Calculated properties

ReO₃ (I4₁/amd, No. 141) by r2SCAN => D_calc 7.73 g/cm³, formation energy with respect to competing phases 321 meV atom⁻¹, DOS at the Fermi level 0.32 per eV per atom; vs measured: ReO3 (Pm-3m): density = 7.4 g/cm³
CaTh2N2Se2 (R-3m) by r2SCAN => D_calc 7.51 g/cm³, formation energy with respect to competing phases 4 meV atom⁻¹, cohesive energy 6.32 eV atom⁻¹
BaHf(BO₃)₂ (R3̄, No. 148) by r2SCAN => D_calc 5.53 g/cm³, formation energy with respect to competing phases -38 meV atom⁻¹, cohesive energy 6.99 eV atom⁻¹
KSrBiBr₂ (P4/nmm, No. 129) by r2SCAN+rVV10 => D_calc 5.03 g/cm³, formation energy with respect to competing phases 44 meV atom⁻¹, cohesive energy 3.36 eV atom⁻¹, DOS at the Fermi level 0.07 per eV per atom
Hg₂UO₄ (R3̄m, No. 166) by r2SCAN+rVV10 => D_calc 10.44 g/cm³, formation energy with respect to competing phases -2 meV atom⁻¹, cohesive energy 4.68 eV atom⁻¹
KB3O5 (C2) by r2SCAN+rVV10 => D_calc 2.47 g/cm³, formation energy with respect to competing phases 57 meV atom⁻¹, cohesive energy 6.35 eV atom⁻¹
TlSbTe₂ (R3̄m, No. 166) by rev-vdW-DF2 => D_calc 7.14 g/cm³, formation energy with respect to competing phases -22 meV atom⁻¹; vs measured: density = 7.34 g/cm³ (X-ray density)
Hf₃Zr₃IrAl₂ (P6̄2m, No. 189) by r2SCAN => D_calc 9.48 g/cm³, cohesive energy 6.12 eV atom⁻¹, DOS at the Fermi level 1.024 per eV per atom
NaAgO (Cmme, No. 67) by r2SCAN => D_calc 5.32 g/cm³, formation energy with respect to competing phases 23 meV atom⁻¹, cohesive energy 3.14 eV atom⁻¹
Th₂Rh (I4/mcm, No. 140) by r2SCAN => D_calc 12.21 g/cm³, formation energy with respect to competing phases 80 meV atom⁻¹, cohesive energy 6.37 eV atom⁻¹, DOS at the Fermi level 1.00 per eV per atom
W₉Al₂Si (P3̄c1, No. 165) by r2SCAN => D_calc 15.84 g/cm³, formation energy with respect to competing phases 15 meV atom⁻¹, cohesive energy 7.04 eV atom⁻¹, DOS at the Fermi level 0.44 per eV per atom
NaHSO4·H2O (Cc) by r2SCAN => D_calc 2.15 g/cm³, formation energy with respect to competing phases -1 meV atom⁻¹, cohesive energy 3.97 eV atom⁻¹; vs measured: density = 2100 kg/m³ (298 K)